DFT results

CrPTe3 (C2/m, No. 12) ((001)-plane biaxial strain: -1%) was studied in DFT-LDA, where its DOS near EF (about ±0.2 eV) equals 0.327 states/eV per atom, its spin polarization near the Fermi level equals 7.26 % and its max. atomic spin moment ms equals 3.249 μ_B.
La3Pt2CuIn3 (P-62m) (+3% shear strain between [0001] and [1-100]) was studied in GGA-PBEsol, where its DOS near EF (about ±0.2 eV) equals 0.618 states/eV per atom, its energy difference ΔE with respect to the unstrained lattice equals 3.256 meV/atom and its shearing stress equals 1.519 GPa.